{"compound": "yttrium aluminum garnet (Y3Al5O12)", "system": "Re at the Y position", "method": "r2SCAN", "remark": "this charge state isn't settled", "distance from the Re atom to its nearest neighbour, O (charge +1) [Å]": 2.17, "displacement of the Re atom from the lattice site (charge +1) [Å]": 0.00, "distance from the Re atom to its nearest neighbour, O (charge 0) [Å]": 2.25, "displacement of the Re atom from the lattice site (charge 0) [Å]": 0.01}